According to r2SCAN with half a core hole, an O atom (neighbours Ga at 1.90 Å (which has 5 O), Ga at 2.04 Å (5 O), In at 2.12 Å (6 O), In at 2.30 Å (6 O)) in amorphous InGaZnO4 (cooled at 270 K/ps) (defect-free, quenched sample 7, 1 eV broadening, energy scale calibrated to ZnO's measured peak) (remark: such values missed their lab check; a learned potential made the glass) has a rising-edge energy at 0.25 Mb in the O K-edge absorption spectrum of 532.19 eV, an O K-edge absorption centroid position in the 528–548 eV window of 539.14 eV, an energy position of peak 1 of 3 in the O K-edge X-ray absorption near-edge structure of 534.7 eV, an O K-edge NEXAFS peak energy (2nd peak out of 3) of 537.5 eV and an O K-edge absorption peak energy (3rd of 3 peaks) of 540.7 eV.
According to r2SCAN with half a core hole, an O atom (neighbours Zn at 1.84 Å (which has 3 O), Zn at 1.98 Å (4 O), Zn at 2.00 Å (4 O), Zn at 2.02 Å (4 O); 3.3 Å from the defect) at an O vacancy (charge +2; the missing O was bonded to 4 Zn; nearest metals Zn at 2.4 Å, Zn at 2.5 Å, Zn at 2.7 Å, Zn at 2.8 Å and Zn at 3.2 Å) in amorphous gallium zinc oxide with an atomic Ga:Zn ratio of 1:2 (1 eV line broadening, absolute energy scale set by the measured peak of ZnO) (remark: such values missed their lab check; a learned potential made the glass) has a rising-edge energy at 0.25 Mb in the O K-edge absorption spectrum of 531.79 eV, an O K-edge absorption centroid position in the 528–548 eV window of 539.07 eV, an energy position of peak 1 of 3 in the O K-edge X-ray absorption near-edge structure of 533.5 eV, an O K-edge NEXAFS peak energy (2nd peak out of 3) of 536.2 eV and an O K-edge absorption peak energy (3rd of 3 peaks) of 545.6 eV.
According to r2SCAN with a full core hole, an O atom (neighbours Ga at 1.83 Å (which has 4 O), In at 2.10 Å (6 O), In at 2.20 Å (6 O)) in amorphous oxide with a metal composition of In:Ga:Zn = 3:2:1 (melt-quench model no. 2, without defects, 1 eV smearing, energy calibration from the experimental ZnO peak position) (remark: such values missed their lab check; a learned potential made the glass) has a rising-edge energy at 0.25 Mb in the O K-edge absorption spectrum of 531.97 eV, an O K-edge absorption centroid position in the 528–548 eV window of 538.14 eV, an energy position of peak 1 of 3 in the O K-edge X-ray absorption near-edge structure of 534.0 eV, an O K-edge NEXAFS peak energy (2nd peak out of 3) of 538.2 eV and an O K-edge absorption peak energy (3rd of 3 peaks) of 541.1 eV.
At the r2SCAN with a full core hole level, an O atom (neighbours In at 2.08 Å (which has 5 O), In at 2.12 Å (6 O), In at 2.18 Å (6 O)) in amorphous indium zinc oxide with an atomic In:Zn ratio of 2:1 (melt-quench model no. 8, without defects, 1 eV smearing, energy calibration from the experimental ZnO peak position) (remark: such values missed their lab check; a learned potential made the glass) shows a rising-edge energy at 0.25 Mb in the O K-edge absorption spectrum of 531.27 eV, an O K-edge absorption centroid position in the 528–548 eV window of 538.15 eV, an energy position of peak 1 of 2 in the O K-edge X-ray absorption near-edge structure of 533.3 eV and an O K-edge NEXAFS peak energy (2nd peak out of 2) of 538.1 eV.
According to LAK with a full core hole on r2SCAN geometries, an O atom (neighbours Ga at 1.81 Å (which has 4 O), Ga at 1.90 Å (5 O), In at 2.08 Å (5 O)) in amorphous In-Ga oxide (In:Ga = 1:2) (defect-free, quenched sample 8, 1 eV broadening, energy scale calibrated to ZnO's measured peak) (remark: such values missed their lab check; a learned potential made the glass) has a rising-edge energy at 0.25 Mb in the O K-edge absorption spectrum of 532.35 eV, an O K-edge absorption centroid position in the 528–548 eV window of 538.92 eV, an energy position of peak 1 of 3 in the O K-edge X-ray absorption near-edge structure of 534.7 eV, an O K-edge NEXAFS peak energy (2nd peak out of 3) of 536.7 eV and an O K-edge absorption peak energy (3rd of 3 peaks) of 541.3 eV.
At the LAK with a full core hole on r2SCAN geometries level, an O atom (neighbours Ga at 1.82 Å (which has 5 O), In at 2.07 Å (5 O), In at 2.08 Å (6 O)) in amorphous indium gallium oxide with an atomic In:Ga ratio of 1:5 (melt-quench model no. 5, without defects, 1 eV smearing, energy calibration from the experimental ZnO peak position) (remark: such values missed their lab check; a learned potential made the glass) shows a rising-edge energy at 0.25 Mb in the O K-edge absorption spectrum of 532.15 eV, an O K-edge absorption centroid position in the 528–548 eV window of 538.74 eV, an energy position of peak 1 of 3 in the O K-edge X-ray absorption near-edge structure of 533.7 eV, an O K-edge NEXAFS peak energy (2nd peak out of 3) of 537.5 eV and an O K-edge absorption peak energy (3rd of 3 peaks) of 539.7 eV.